- a single Ru adatom at a B step (with a triangular microfacet) of Hf(0001): r2SCAN+rVV10 (remark: this method missed its lab check on barriers; the adatom is metastable, as it's lower once it enters or rearranges the surface; the program warned about an electronic state; the slab's magnetism may be an artefact) E_a for step descent by exchange (initial state at the upper step edge) 0.319 eV
- isolated Ir adatom at an In-alloyed A-type step edge on Ir(111) (In in alternate edge sites): r2SCAN+rVV10 (remark: this method missed its lab check on barriers; the adatom is metastable, as it's lower once it enters or rearranges the surface; the added element's arrangement is assumed) E_a for step descent by exchange (initial state at the upper step edge) 0.158 eV, excess energy of the exchange-descent transition state over the terrace-diffusion transition state -0.353 eV